Relaxed structures from a DFT study of Co on Zn's site in Zn2SnO4 (P4122)

They can include metastable forms and reference structures, such as a clean host or a free molecule. Learned potentials proposed many of the starting structures, and made any amorphous part.

A periodic cell (CoO64Sn16Zn31, charge +1), relaxed in r2SCAN with forces of up to 0.23 eV/Å left:
112
Lattice="6.133 6.133 -8.6148 6.133 -6.133 -8.6148 -6.133 6.133 -8.6148" pbc="T T T"
Zn 4.768 6.127 -23.692
O 6.066 4.567 -23.633
O 4.545 3.203 -21.617
O 4.566 6.08 -21.598
Zn 6.129 4.753 -21.532
O 7.703 3.203 -21.447
Zn 4.574 7.688 -20.446
O 2.914 4.542 -19.459
Sn 7.565 3.066 -19.379
O 6.192 4.567 -19.434
O 2.898 1.573 -19.289
O 6.189 1.563 -19.305
O 9.065 1.575 -19.299
O 2.922 7.708 -19.298
Zn 4.574 4.585 -18.306
O 7.739 0.051 -17.278
O 1.411 0.174 -17.255
O 1.441 2.852 -17.294
O 7.76 2.932 -17.311
O 1.567 6.182 -17.284
O 1.576 9.074 -17.321
O 4.526 0.051 -17.184
O 10.85 0.171 -17.209
Sn 3.042 1.431 -17.225
Zn 6.133 1.354 -17.231
Sn 9.223 1.433 -17.238
O 4.505 2.931 -17.15
O 4.56 6.194 -17.177
Sn 3.062 7.571 -17.227
Zn 1.524 10.725 -16.166
Zn 1.552 4.584 -16.136
O -0.024 1.559 -15.272
O 3.2 1.574 -15.164
O 6.074 1.564 -15.157
O 9.366 1.572 -15.174
O 3.202 7.709 -15.161
Zn 4.744 -0.003 -15.075
Sn -1.425 3.064 -15.07
Sn 4.698 3.069 -15.081
Zn -1.38 6.137 -15.075
Zn 4.754 6.14 -15.078
O -0.06 7.697 -15.134
Sn -1.436 9.194 -15.072
O 3.184 -1.573 -15.006
O 6.065 -1.562 -15.025
O 9.348 -1.563 -15.001
O -0.061 4.563 -15.018
O 3.2 4.551 -14.995
O 6.072 4.568 -15.029
Zn 1.569 1.559 -14.007
Zn 7.694 1.559 -14.013
Zn 1.559 7.691 -14.003
O 4.555 -2.93 -13.005
O 4.557 -0.06 -12.98
O -1.567 3.194 -13.013
O 4.561 3.201 -13.015
O -1.572 6.074 -12.972
O 4.574 6.078 -12.968
Sn 3.058 -1.439 -12.93
Zn 6.128 -1.366 -12.929
Sn 9.198 -1.437 -12.925
O 1.559 -0.056 -12.88
O 7.703 -0.059 -12.876
Sn 3.076 4.695 -12.921
Zn 0.003 4.768 -12.918
Zn 6.135 4.752 -12.93
O 1.575 6.074 -12.867
O 7.698 -2.937 -12.835
O 1.577 3.204 -12.841
O 7.719 3.203 -12.846
Zn 4.574 1.557 -11.844
Zn -1.563 7.69 -11.834
Zn 4.565 7.69 -11.839
O 2.93 -1.582 -10.855
Sn 7.556 -3.07 -10.781
O 6.192 -1.57 -10.829
Zn 1.376 0.006 -10.769
Zn 7.511 0.003 -10.772
Sn 1.44 3.066 -10.768
Sn 7.567 3.064 -10.776
O -3.216 4.57 -10.847
O 0.066 4.571 -10.822
O 2.945 4.559 -10.844
O 6.197 4.566 -10.829
Zn 1.386 6.13 -10.773
O 0.06 1.569 -10.714
O 2.929 1.575 -10.687
O 6.192 1.563 -10.712
O 6.156 -4.575 -10.573
Zn 4.578 -1.548 -9.712
Zn -1.556 4.556 -9.7
Zn 4.605 4.591 -9.684
O 1.57 0.062 -8.671
O 1.578 2.925 -8.701
Co 6.128 -4.622 -8.615
O 4.688 -3.278 -8.555
O 4.562 0.049 -8.563
Zn -0.002 1.374 -8.616
Sn 3.069 1.438 -8.62
Zn 6.131 1.372 -8.615
O -1.58 2.925 -8.531
O 4.555 2.942 -8.527
Zn 1.557 -1.546 -7.54
Zn 1.553 4.556 -7.533
O -0.062 1.571 -6.518
O 3.208 1.575 -6.55
Sn -1.443 3.067 -6.463
O 3.216 -1.592 -6.388
Zn 1.558 1.556 -5.4
Sn 3.065 -1.435 -4.308
O 1.564 -0.053 -4.25
Zn 1.362 -0.008 -2.156

A periodic cell (CoO64Sn16Zn31, charge +1, atomic moments summing to 2 μB), relaxed in r2SCAN with forces of up to 0.18 eV/Å left:
112
Lattice="6.133 6.133 -8.6148 6.133 -6.133 -8.6148 -6.133 6.133 -8.6148" pbc="T T T"
Zn 4.774 6.138 -23.662
O 6.069 4.573 -23.63
O 4.548 3.204 -21.615
O 4.567 6.078 -21.577
Zn 6.131 4.753 -21.528
O 7.706 3.204 -21.449
O 2.911 4.534 -19.458
Sn 7.563 3.07 -19.382
O 6.193 4.57 -19.432
O 2.889 1.557 -19.292
O 6.189 1.565 -19.306
O 9.064 1.578 -19.293
O 2.921 7.705 -19.298
Zn 4.573 4.583 -18.311
O 7.748 0.054 -17.276
O 1.438 2.819 -17.305
O 7.74 2.935 -17.311
O 1.567 6.173 -17.287
O 1.574 9.066 -17.317
O 4.547 0.044 -17.184
O 1.454 0.131 -17.242
O 10.852 0.167 -17.207
Sn 3.064 1.415 -17.232
Zn 6.138 1.355 -17.23
Sn 9.213 1.45 -17.233
O 4.5 2.93 -17.155
O 4.56 6.19 -17.179
Zn 0.002 7.505 -17.23
Sn 3.061 7.565 -17.23
Zn 1.542 4.58 -16.136
Zn 1.54 10.697 -16.146
O -0.044 1.574 -15.181
O 3.199 1.567 -15.172
O 6.075 1.564 -15.156
O 9.362 1.571 -15.171
O 3.202 7.708 -15.164
Zn 4.748 -0.002 -15.07
Sn -1.435 3.071 -15.051
Sn 4.693 3.063 -15.086
Zn -1.383 6.143 -15.074
Zn 4.752 6.135 -15.084
O -0.059 7.702 -15.134
Sn -1.435 9.2 -15.069
O 3.194 -1.573 -15.002
O 6.067 -1.562 -15.026
O 9.354 -1.553 -15.002
O 3.19 4.541 -14.999
O -0.067 4.568 -15.019
O 6.065 4.563 -15.036
Zn 1.567 1.557 -13.998
Zn 7.692 1.559 -14.009
Zn 1.559 7.691 -14.003
O 4.554 -2.928 -13.01
O 4.56 -0.058 -12.978
O -1.575 3.207 -12.998
O 4.558 3.201 -13.018
O -1.571 6.077 -12.971
O 4.568 6.068 -12.983
O 7.704 -2.929 -12.851
Sn 3.062 -1.437 -12.926
Zn 6.127 -1.366 -12.93
Sn 9.202 -1.435 -12.925
O 1.564 -0.058 -12.871
O 7.703 -0.059 -12.874
Sn 3.069 4.692 -12.923
Zn 6.134 4.746 -12.938
Zn 0.002 4.768 -12.916
O 1.574 6.075 -12.868
O 1.578 3.205 -12.838
O 7.714 3.204 -12.843
Zn 4.547 7.686 -11.865
Zn -1.556 1.562 -11.827
Zn 4.573 1.558 -11.844
Zn -1.561 7.691 -11.836
O 2.93 -1.582 -10.853
Sn 7.558 -3.072 -10.804
O 6.192 -1.571 -10.826
Zn 1.379 0.009 -10.768
Zn 7.505 0.005 -10.773
Sn 1.442 3.074 -10.767
Sn 7.568 3.064 -10.773
O -3.217 4.57 -10.847
O 0.07 4.578 -10.82
O 2.95 4.565 -10.843
O 6.204 4.577 -10.827
Zn 1.394 6.137 -10.774
O 6.15 -4.561 -10.659
O 0.065 1.575 -10.711
O 2.931 1.583 -10.683
O 6.19 1.569 -10.711
Zn 4.574 -1.542 -9.706
Zn -1.554 4.553 -9.704
Zn 4.605 4.579 -9.693
O 1.573 0.066 -8.671
O 1.58 2.931 -8.699
Co 6.145 -4.671 -8.632
O 4.566 0.058 -8.561
Zn -0.001 1.373 -8.616
Sn 3.071 1.444 -8.617
O 4.641 -3.248 -8.54
O -1.583 2.924 -8.534
O 4.557 2.948 -8.524
Zn 1.556 -1.543 -7.54
Zn 1.557 4.562 -7.528
O -0.065 1.568 -6.521
O 3.209 1.581 -6.549
Sn -1.44 3.067 -6.467
O 3.21 -1.584 -6.385
Zn 1.556 1.558 -5.407
Sn 3.064 -1.433 -4.308
O 1.561 -0.056 -4.266
Zn 1.365 0.001 -2.182

A periodic cell (CoO64Sn16Zn31, charge +1, atomic moments summing to 3.9 μB), relaxed in r2SCAN with forces of up to 0.26 eV/Å left:
112
Lattice="6.133 6.133 -8.6148 6.133 -6.133 -8.6148 -6.133 6.133 -8.6148" pbc="T T T"
Zn 4.729 6.131 -23.679
O 6.051 4.59 -23.648
O 4.548 3.203 -21.621
O 4.562 6.079 -21.597
O 7.702 3.21 -21.455
Zn 6.128 4.759 -21.537
Zn 4.571 7.689 -20.449
O 2.931 4.552 -19.459
Sn 7.553 3.067 -19.385
O 6.19 4.572 -19.442
O 2.889 1.553 -19.288
O 6.182 1.563 -19.321
O 9.054 1.577 -19.3
O 2.924 7.713 -19.297
Zn 4.582 4.587 -18.302
O 7.713 0.05 -17.282
O 1.537 2.896 -17.306
O 7.721 2.932 -17.314
O 1.568 6.191 -17.287
O 1.578 9.068 -17.315
O 4.548 0.05 -17.18
O 1.499 0.112 -17.223
O 10.768 0.115 -17.239
Sn 3.079 1.441 -17.223
Zn 6.13 1.363 -17.231
Sn 9.184 1.441 -17.24
O 4.564 6.195 -17.173
Sn 3.068 7.57 -17.226
O 4.542 2.932 -17.147
Zn 1.562 4.587 -16.146
Zn 1.551 10.69 -16.137
O -0.025 1.577 -15.257
O 3.209 1.576 -15.161
O 9.374 1.554 -15.174
O 3.205 7.709 -15.158
Zn 4.756 -0.001 -15.07
O 6.081 1.564 -15.142
Sn -1.445 3.084 -15.078
Sn 4.709 3.069 -15.076
Zn -1.379 6.147 -15.076
Zn 4.756 6.139 -15.075
O -0.059 7.709 -15.133
Sn -1.44 9.201 -15.077
O 3.201 -1.578 -14.993
O 6.068 -1.566 -15.017
O 9.335 -1.568 -14.997
O -0.064 4.565 -15.03
O 3.208 4.552 -14.995
O 6.074 4.573 -15.021
Zn 1.576 1.56 -14.002
Zn 7.695 1.553 -14.002
Zn 1.559 7.692 -14.002
O 4.557 -2.932 -12.998
O 4.562 -0.06 -12.975
O -1.571 3.193 -13.021
O 4.562 3.208 -13.008
O -1.572 6.072 -12.979
O 4.572 6.078 -12.964
Sn 3.063 -1.435 -12.923
Zn 6.13 -1.371 -12.922
Sn 9.196 -1.441 -12.918
O 1.56 -0.055 -12.885
O 7.703 -0.061 -12.869
Sn 3.071 4.699 -12.927
Zn 0.001 4.763 -12.924
Zn 6.135 4.758 -12.924
O 1.57 6.073 -12.873
O 7.7 -2.939 -12.827
O 1.574 3.203 -12.848
O 7.716 3.204 -12.842
Zn 4.574 1.558 -11.844
Zn -1.565 7.686 -11.845
Zn 4.554 7.691 -11.844
O 2.922 -1.581 -10.853
O 2.929 4.555 -10.856
Sn 7.578 -3.049 -10.771
O 6.193 -1.569 -10.818
Zn 1.375 0.006 -10.773
Zn 7.509 0.012 -10.771
Sn 1.433 3.061 -10.772
Sn 7.569 3.069 -10.772
O -3.205 4.565 -10.85
O 0.063 4.566 -10.83
O 6.212 4.59 -10.814
Zn 1.375 6.132 -10.778
O 0.057 1.566 -10.717
O 2.927 1.576 -10.69
O 6.191 1.575 -10.713
O 6.157 -4.556 -10.593
Zn 4.569 -1.547 -9.701
Zn -1.549 4.559 -9.696
Zn 4.579 4.56 -9.711
O 1.568 0.063 -8.675
O 1.576 2.927 -8.705
Co 6.134 -4.738 -8.617
O 4.562 0.057 -8.56
Zn -0.001 1.376 -8.616
Sn 3.065 1.44 -8.62
Zn 6.132 1.375 -8.615
O 4.597 -3.239 -8.543
O -1.577 2.927 -8.528
O 4.555 2.937 -8.534
Zn 1.548 -1.544 -7.546
Zn 1.546 4.559 -7.537
O 3.206 1.579 -6.551
O -0.058 1.567 -6.515
Sn -1.435 3.063 -6.458
O 3.2 -1.582 -6.388
Zn 1.56 1.557 -5.397
Sn 3.066 -1.439 -4.312
O 1.568 -0.053 -4.251
Zn 1.4 -0.003 -2.168

A periodic cell (CoO64Sn16Zn31, charge +3, atomic moments summing to 1.9 μB), relaxed in r2SCAN with forces of up to 0.23 eV/Å left:
112
Lattice="6.133 6.133 -8.6148 6.133 -6.133 -8.6148 -6.133 6.133 -8.6148" pbc="T T T"
Zn 4.719 6.123 -23.665
O 6.039 4.596 -23.629
O 4.543 3.196 -21.611
O 4.57 6.078 -21.585
Sn 3.069 4.689 -21.534
Zn 6.121 4.735 -21.52
O 7.692 3.213 -21.449
Zn 4.574 7.687 -20.435
O 2.922 4.538 -19.45
Sn 7.556 3.065 -19.377
O 6.193 4.574 -19.43
O 2.868 1.543 -19.282
O 6.182 1.559 -19.301
O 9.062 1.572 -19.3
O 2.921 7.707 -19.294
Zn 4.584 4.594 -18.298
O 1.424 2.825 -17.285
O 7.763 2.935 -17.309
O 1.559 6.189 -17.288
O 1.577 9.082 -17.319
O 4.524 0.041 -17.177
O 1.388 0.183 -17.239
O 10.872 0.181 -17.223
Zn 6.134 1.345 -17.23
Sn 3.062 1.429 -17.219
Sn 9.199 1.429 -17.244
O 4.501 2.932 -17.153
O 4.571 6.206 -17.17
Sn 3.06 7.575 -17.224
Zn 1.553 4.606 -16.124
Zn 1.512 10.696 -16.13
O -0.012 1.567 -15.329
O 9.395 1.545 -15.181
O 3.202 1.573 -15.164
O 6.081 1.559 -15.161
O 3.204 7.709 -15.157
Zn 4.745 -0.002 -15.066
Sn -1.447 3.074 -15.066
Sn 4.708 3.065 -15.084
Zn -1.382 6.145 -15.076
Zn 4.745 6.139 -15.076
O -0.058 7.707 -15.144
Sn -1.445 9.203 -15.069
O 3.177 -1.567 -14.998
O 6.059 -1.564 -15.016
O 9.337 -1.563 -14.997
O -0.067 4.554 -15.024
O 3.205 4.552 -14.999
O 6.07 4.574 -15.032
Zn 7.695 1.546 -14.012
Zn 1.588 1.559 -14
Zn 1.557 7.695 -14.003
O 4.557 -2.928 -13
O 4.556 -0.061 -12.972
O -1.559 3.189 -13.016
O 4.573 3.213 -13.012
O -1.57 6.067 -12.984
O 4.588 6.083 -12.972
Sn 3.051 -1.435 -12.922
Zn 6.125 -1.371 -12.928
O 1.543 -0.051 -12.876
O 7.701 -0.066 -12.864
O 7.722 3.196 -12.851
Sn 3.08 4.698 -12.926
Zn 6.142 4.735 -12.943
Zn 0.006 4.762 -12.919
O 1.574 6.072 -12.875
O 7.692 -2.944 -12.83
O 1.575 3.204 -12.847
Zn 4.575 1.561 -11.843
Zn -1.562 7.678 -11.836
Zn 4.543 7.693 -11.848
O -3.205 4.571 -10.854
O 2.953 4.565 -10.85
Sn 7.577 -3.061 -10.782
O 2.926 -1.58 -10.849
O 6.198 -1.579 -10.824
Zn 1.386 0.005 -10.771
Zn 7.513 0.012 -10.771
Sn 1.447 3.074 -10.771
Sn 7.576 3.072 -10.779
O 0.071 4.569 -10.831
O 6.225 4.597 -10.834
Zn 1.385 6.131 -10.781
O 0.062 1.567 -10.699
O 2.926 1.576 -10.689
O 6.19 1.574 -10.702
O 6.142 -4.566 -10.516
Zn 4.578 -1.527 -9.724
Zn -1.545 4.556 -9.703
Zn 4.618 4.564 -9.719
O 1.558 0.075 -8.677
O 1.574 2.923 -8.7
O 1.606 6.172 -8.669
Co 6.13 -4.661 -8.616
O 4.705 -3.307 -8.563
O 4.572 0.055 -8.56
Zn -0.002 1.405 -8.616
Sn 3.073 1.442 -8.621
Zn 6.132 1.397 -8.616
O -1.576 2.925 -8.534
O 4.555 2.949 -8.53
Zn 1.546 -1.538 -7.55
Zn 1.543 4.554 -7.53
O 3.21 1.574 -6.552
O -0.063 1.568 -6.533
Sn -1.451 3.073 -6.462
O 3.209 -1.594 -6.4
Zn 1.557 1.555 -5.411
Sn 3.064 -1.444 -4.318
O 1.561 -0.056 -4.264
Zn 1.413 -0.01 -2.183

A periodic cell (CoO64Sn16Zn31, charge +2, atomic moments summing to 1 μB), relaxed in r2SCAN with forces of up to 0.26 eV/Å left:
112
Lattice="6.133 6.133 -8.6148 6.133 -6.133 -8.6148 -6.133 6.133 -8.6148" pbc="T T T"
Zn 4.731 6.12 -23.671
O 6.046 4.591 -23.634
O 4.541 3.201 -21.615
O 4.563 6.082 -21.596
Sn 3.065 4.694 -21.533
Zn 6.124 4.748 -21.522
O 7.697 3.208 -21.445
Zn 4.574 7.687 -20.437
Sn 7.557 3.07 -19.379
O 2.921 4.536 -19.45
O 6.192 4.568 -19.432
O 2.873 1.549 -19.278
O 6.182 1.562 -19.3
O 9.061 1.572 -19.3
O 2.919 7.71 -19.297
Zn 4.583 4.596 -18.298
O 7.742 0.042 -17.279
O 1.427 2.827 -17.288
O 7.764 2.931 -17.308
O 1.565 6.185 -17.289
O 1.578 9.08 -17.321
O 4.521 0.042 -17.183
O 1.387 0.182 -17.238
O 10.873 0.18 -17.222
Zn 6.133 1.344 -17.23
Sn 3.061 1.43 -17.214
Sn 9.202 1.429 -17.248
O 4.5 2.931 -17.154
O 4.561 6.197 -17.171
Sn 3.066 7.57 -17.227
Zn 1.559 4.608 -16.124
Zn 1.522 10.69 -16.132
O -0.011 1.567 -15.328
O 3.201 1.573 -15.162
O 6.082 1.563 -15.161
O 9.389 1.552 -15.184
O 3.201 7.711 -15.158
Zn 4.75 -0.004 -15.067
Sn -1.443 3.08 -15.061
Sn 4.706 3.07 -15.083
Zn -1.38 6.147 -15.076
Zn 4.756 6.144 -15.079
O -0.058 7.708 -15.136
Sn -1.443 9.197 -15.071
O 3.185 -1.572 -15.003
O 6.066 -1.561 -15.021
O 9.341 -1.559 -14.997
O 3.203 4.549 -14.993
O -0.063 4.555 -15.027
O 6.071 4.569 -15.031
Zn 1.59 1.562 -13.991
Zn 7.694 1.554 -14.006
Zn 1.559 7.694 -14.001
O 4.553 -2.927 -13.002
O 4.558 -0.06 -12.976
O -1.566 3.188 -13.018
O 4.567 3.207 -13.016
O -1.571 6.072 -12.979
O 4.579 6.08 -12.964
Sn 3.054 -1.434 -12.928
Zn 6.127 -1.368 -12.93
O 1.552 -0.053 -12.883
O 7.703 -0.061 -12.869
Sn 3.077 4.699 -12.92
Zn 6.139 4.748 -12.941
Zn 0.004 4.765 -12.918
O 1.573 6.073 -12.871
O 7.696 -2.946 -12.829
O 1.578 3.207 -12.846
O 7.722 3.203 -12.847
Zn 4.538 7.695 -11.857
Zn 4.573 1.559 -11.845
Zn -1.562 7.685 -11.841
O 2.928 -1.584 -10.855
O -3.21 4.575 -10.851
Sn 7.573 -3.055 -10.785
O 6.194 -1.578 -10.821
Zn 1.374 0.01 -10.768
Zn 7.51 0.014 -10.772
Sn 1.436 3.065 -10.769
Sn 7.573 3.065 -10.777
O 0.065 4.571 -10.827
O 2.946 4.56 -10.846
O 6.219 4.594 -10.828
Zn 1.38 6.128 -10.78
O 0.059 1.571 -10.715
O 2.931 1.577 -10.688
O 6.19 1.576 -10.711
O 6.14 -4.567 -10.519
Zn 4.572 -1.525 -9.725
Zn -1.549 4.546 -9.698
Zn 4.608 4.558 -9.715
O 1.57 0.066 -8.677
O 1.581 2.925 -8.704
Co 6.132 -4.652 -8.617
O 4.705 -3.306 -8.56
O 4.567 0.051 -8.559
Zn -0.001 1.38 -8.616
Sn 3.067 1.438 -8.618
Zn 6.132 1.382 -8.616
O -1.582 2.926 -8.529
O 4.555 2.947 -8.527
Zn 1.547 -1.535 -7.55
Zn 1.548 4.546 -7.535
O -0.061 1.572 -6.518
O 3.212 1.576 -6.549
Sn -1.439 3.066 -6.463
O 3.209 -1.596 -6.399
Zn 1.557 1.554 -5.411
Sn 3.067 -1.439 -4.316
O 1.568 -0.052 -4.252
Zn 1.403 -0.012 -2.178

A periodic cell (CoO64Sn16Zn31, charge +2, atomic moments summing to 2.9 μB), relaxed in r2SCAN with forces of up to 0.26 eV/Å left:
112
Lattice="6.133 6.133 -8.6148 6.133 -6.133 -8.6148 -6.133 6.133 -8.6148" pbc="T T T"
O 6.041 4.604 -23.634
Zn 4.745 6.145 -23.622
O 4.544 3.201 -21.61
O 4.565 6.072 -21.561
Zn 6.126 4.741 -21.508
O 7.698 3.205 -21.444
O 2.912 4.525 -19.452
Sn 7.562 3.068 -19.379
O 6.196 4.565 -19.419
O 2.864 1.54 -19.286
O 6.186 1.561 -19.298
O 9.068 1.569 -19.29
O 2.918 7.712 -19.295
Zn 4.575 4.596 -18.305
O 7.745 0.045 -17.276
O 1.425 2.817 -17.3
O 7.761 2.932 -17.305
O 1.563 6.186 -17.292
O 1.576 9.083 -17.32
O 4.519 0.044 -17.186
O 1.388 0.17 -17.216
O 10.876 0.172 -17.248
Zn 6.132 1.343 -17.23
Sn 3.067 1.438 -17.227
Sn 9.197 1.439 -17.234
O 4.503 2.931 -17.158
O 4.559 6.197 -17.176
Sn 3.065 7.572 -17.227
Zn 1.556 4.606 -16.133
Zn 1.523 10.675 -16.121
O 9.4 1.541 -15.176
O -0.018 1.573 -15.192
O 3.195 1.569 -15.172
O 6.079 1.561 -15.163
O 3.197 7.713 -15.162
Zn 4.739 0 -15.066
Sn 4.702 3.066 -15.084
Zn -1.372 6.149 -15.074
Zn 4.754 6.142 -15.087
O -0.058 7.718 -15.137
Sn -1.443 9.207 -15.067
O 3.181 -1.568 -15.001
O 6.058 -1.555 -15.03
O 9.35 -1.546 -14.998
Sn -1.422 3.072 -15.037
O 3.197 4.54 -15.002
O -0.058 4.565 -15.025
O 6.068 4.566 -15.044
Zn 1.589 1.555 -13.966
Zn 7.691 1.552 -14.005
Zn 1.558 7.692 -14.002
O 4.55 -2.924 -13.014
O 4.555 -0.059 -12.978
O -1.57 3.201 -12.994
O 4.566 3.204 -13.018
Zn 6.138 4.741 -12.954
O -1.571 6.072 -12.979
O 4.573 6.068 -12.986
O 7.701 -2.932 -12.852
Sn 3.058 -1.44 -12.922
Zn 6.125 -1.365 -12.936
Sn 9.198 -1.439 -12.919
O 1.558 -0.065 -12.862
O 7.703 -0.061 -12.869
O 7.72 3.202 -12.851
Sn 3.074 4.694 -12.927
Zn 0.005 4.768 -12.912
O 1.575 6.074 -12.87
O 1.581 3.209 -12.833
Zn 4.54 7.688 -11.883
Zn -1.554 1.56 -11.813
Zn 4.574 1.557 -11.845
Zn -1.559 7.683 -11.841
Sn 7.551 -3.061 -10.811
O 2.934 -1.592 -10.847
O 6.189 -1.568 -10.823
Zn 1.377 0.009 -10.761
Zn 7.502 0.015 -10.774
Sn 1.442 3.067 -10.759
Sn 7.574 3.072 -10.78
O -3.219 4.587 -10.849
O 0.073 4.577 -10.818
O 2.949 4.564 -10.847
O 6.223 4.604 -10.829
Zn 1.392 6.132 -10.781
O 6.149 -4.562 -10.656
O 0.064 1.574 -10.707
O 2.935 1.58 -10.686
O 6.189 1.584 -10.71
Zn 4.574 -1.528 -9.715
Zn 4.607 4.542 -9.728
Zn -1.553 4.55 -9.707
O 1.572 0.064 -8.671
O 1.583 2.932 -8.696
Co 6.131 -4.697 -8.616
O 4.567 0.053 -8.556
Zn -0.001 1.379 -8.616
Sn 3.065 1.439 -8.621
Zn 6.132 1.383 -8.616
O 4.705 -3.314 -8.548
O -1.585 2.931 -8.536
O 4.555 2.95 -8.527
Zn 1.555 -1.537 -7.543
Zn 1.551 4.551 -7.525
O 3.213 1.58 -6.552
O -0.067 1.575 -6.525
Sn -1.444 3.068 -6.472
O 3.219 -1.608 -6.396
Zn 1.552 1.561 -5.42
Sn 3.066 -1.439 -4.315
O 1.566 -0.06 -4.287
Zn 1.386 0.012 -2.225

A periodic cell (CoO64Sn16Zn31, charge +1, atomic moments summing to 3.8 μB), relaxed in r2SCAN with forces of up to 0.16 eV/Å left:
112
Lattice="6.133 6.133 -8.6148 6.133 -6.133 -8.6148 -6.133 6.133 -8.6148" pbc="T T T"
Zn 4.738 6.123 -23.693
O 6.076 4.582 -23.627
O 4.561 3.208 -21.619
O 4.579 6.077 -21.597
O 7.711 3.234 -21.457
Sn 3.072 4.701 -21.536
Zn 6.126 4.745 -21.534
Zn 4.566 7.691 -20.456
O 2.931 4.556 -19.468
O 6.203 4.579 -19.45
Sn 7.568 3.065 -19.383
O 2.925 1.576 -19.293
O 6.196 1.564 -19.326
O 9.066 1.584 -19.299
O 2.926 7.712 -19.299
Zn 4.572 4.576 -18.309
O 1.545 0.069 -17.267
O 7.704 0.059 -17.282
O 1.562 2.922 -17.309
O 7.717 2.931 -17.314
O 1.568 6.193 -17.284
O 1.578 9.061 -17.315
O 4.55 0.06 -17.157
O 10.709 0.068 -17.165
Sn 3.052 1.432 -17.229
Zn 6.128 1.37 -17.23
Sn 9.198 1.438 -17.227
O 4.565 6.188 -17.178
Zn 0.002 7.507 -17.229
Sn 3.067 7.568 -17.231
O 4.536 2.916 -17.128
Zn 1.556 4.583 -16.157
Zn 1.557 10.7 -16.153
O 9.367 1.575 -15.153
O 3.207 7.711 -15.159
Zn 4.771 -0.02 -15.078
O -0.002 1.6 -15.059
O 3.116 1.591 -15.12
O 6.053 1.56 -15.128
Sn -1.45 3.093 -15.074
Sn 4.692 3.068 -15.067
Zn -1.382 6.148 -15.071
Zn 4.757 6.133 -15.079
O -0.054 7.704 -15.126
Sn -1.429 9.201 -15.075
O 3.208 -1.573 -14.989
O 9.344 -1.574 -14.992
O 3.199 4.549 -14.993
O -0.057 4.567 -15.011
O 6.069 4.562 -15.021
Co 1.524 1.529 -14
Zn 7.688 1.561 -13.998
Zn 1.563 7.688 -14.004
O 4.564 -2.934 -13.009
O 4.563 -0.053 -12.983
O -1.573 3.209 -13.009
O 4.551 3.199 -13.006
O -1.573 6.077 -12.972
O 4.56 6.069 -12.979
Sn 3.094 -1.449 -12.925
Zn 6.143 -1.375 -12.923
O 7.707 -0.055 -12.873
O 1.602 0.003 -12.937
O 1.598 3.114 -12.873
Sn 3.07 4.688 -12.931
Zn -0.014 4.773 -12.919
Zn 6.134 4.764 -12.922
O 1.566 6.053 -12.871
O 7.715 -2.923 -12.84
O 7.711 3.205 -12.84
Zn 4.58 7.683 -11.852
Zn 4.579 1.559 -11.836
Zn -1.562 7.694 -11.84
O 2.916 -1.552 -10.863
O 2.916 4.534 -10.87
Sn 7.571 -3.063 -10.773
O 6.192 -1.565 -10.826
Zn 7.512 0.004 -10.769
Sn 1.43 3.049 -10.767
Sn 7.565 3.068 -10.77
O -3.208 4.561 -10.846
O 0.064 4.552 -10.842
O 6.19 4.571 -10.824
Zn 1.381 6.124 -10.766
O 6.197 -4.566 -10.727
Zn 1.389 -0.009 -10.727
O 0.067 1.545 -10.729
O 2.921 1.561 -10.685
O 6.193 1.566 -10.712
Zn 4.582 -1.548 -9.693
Zn -1.56 4.573 -9.695
Zn 4.577 4.572 -9.696
Zn 6.12 -4.745 -8.657
O 1.571 0.061 -8.654
O 1.575 2.926 -8.702
O 4.564 0.058 -8.556
Zn -0.002 1.371 -8.613
Sn 3.07 1.441 -8.609
O 4.58 -3.215 -8.52
O -1.572 2.926 -8.536
O 4.556 2.934 -8.53
Zn 1.555 -1.556 -7.529
Zn 1.562 4.569 -7.534
O -0.058 1.562 -6.517
O 3.208 1.584 -6.543
Sn -1.429 3.06 -6.468
O 3.201 -1.567 -6.372
O -0.055 4.559 -6.405
Zn 1.559 1.561 -5.387
Sn 3.058 -1.43 -4.299
O 1.565 -0.055 -4.256
Zn 1.38 -0.001 -2.159
